{"compound": "monoclinic (P21/c) HfO2 with Sc on 3.12% of the cation sites and P on 3.12% of the cation sites", "system": "stress-free, one quasi-random Hf30ScPO64 cell", "method": "GGA-PBEsol", "mean static permittivity (at fixed strain)": 17.8, "lowest principal static permittivity (at fixed strain)": 15.3, "middle principal static permittivity (at fixed strain)": 18.2, "highest principal static permittivity (at fixed strain)": 19.9}
{"compound": "(Al, F) co-substituted perovskite BaZrO3 (1 Al on Zr sites and 1 F on O sites per 8 formula units)", "system": "lowest-energy config. found, stress = 0, SG P4, pseudocubic a ≤ b ≤ c, single domain, 0 K, const. strain", "method": "GGA-PBEsol", "remark": "the same calculation in r2SCAN+rVV10 missed its lab check; its symmetry isn't settled", "mean static permittivity": 46.5, "static permittivity along a": 44.6, "static permittivity along b": 44.6, "static permittivity along c": 50.4}
{"compound": "o-ZrO2 (Pca2_1) anion-doped with S on 1.56% of the anion sublattice", "system": "variable-cell relaxation to zero stress, Zr32O63S supercell", "method": "r2SCAN+rVV10", "mean static permittivity (at fixed strain)": 25.5, "static permittivity along the long axis a (at fixed strain)": 22.0, "static permittivity along b (at fixed strain)": 27.4, "static permittivity along the polar axis c (at fixed strain)": 27.0}
{"compound": "Ba- and W-codoped o-HfO2 (Pca2₁), Ba at 6.25% and W at 6.25% of the cation sublattice", "system": "fully relaxed Hf28Ba2W2O64 supercell, one special quasi-random structure", "method": "HSE", "mean static permittivity (at fixed strain)": 28.2, "static permittivity along the long axis a (at fixed strain)": 21.3, "static permittivity along b (at fixed strain)": 31.8, "static permittivity along the polar axis c (at fixed strain)": 31.4}
{"compound": "P21/c HfO2 with Se substituting for 1.56% of the anions", "system": "variable-cell relaxation to zero stress, Hf32O63Se supercell", "method": "r²SCAN", "mean static permittivity (at fixed strain)": 18.6, "lowest principal static permittivity (at fixed strain)": 15.3, "middle principal static permittivity (at fixed strain)": 19.2, "highest principal static permittivity (at fixed strain)": 21.2}
{"compound": "Hf0.5Zr0.5O2:Gd,Si (P21/c monoclinic), Gd on 6.25% and Si on 3.12% of cation sites, compensating vacancies on 1.56% of O sites", "system": "fully relaxed Zr15Hf14Gd2SiO63 supercell, one special quasi-random structure", "method": "DFT-LDA", "mean static permittivity (at fixed strain)": 18.1, "lowest principal static permittivity (at fixed strain)": 15.2, "middle principal static permittivity (at fixed strain)": 18.6, "highest principal static permittivity (at fixed strain)": 20.4}
{"compound": "RP-phase Ba4Ti3O10", "system": "(001) film at +2% biaxial strain, space group Fmm2, the ideal Ruddlesden-Popper cell's axes a ≤ b, single domain at 0 K and fixed strain", "method": "r2SCAN+rVV10 with PBEsol's Born charges and ε∞", "remark": "this method missed its lab check", "mean static permittivity": 28.9, "static permittivity normal to the film": 28.7, "static permittivity along a": 29.1, "static permittivity along b": 29.1, "static permittivity along c": 28.7}
{"compound": "anatase cell of 24 TiO2 units in which gallium replaces 2 of the titanium atoms and 1 oxygen atom is missing", "system": "lowest-energy configuration located, no residual stress, space group Pm, ideal anatase a ≤ b, single domain, 0 K, constant-strain (clamped) conditions", "method": "r2SCAN+rVV10 with PBEsol's Born charges and ε∞", "remark": "this method missed its lab check", "mean static permittivity": 40.2, "static permittivity along a": 43.8, "static permittivity along b": 52.1, "static permittivity along c": 24.7}